Calculated properties

thallium orthosilicate in I4₁/a, no. 88 by HSE06, on r2SCAN's cells → HSE06 band gap volume deformation potential 6.25 eV, linear pressure coefficient of Eg from HSE06 -619 meV per GPa
ZnMg₃Sr₂P₄ in P3̄m1, no. 164 by HSE06, on LAK's cells → HSE06 band gap volume deformation potential 0.47 eV, rate of change of the HSE06 band gap with pressure -7.5 meV per GPa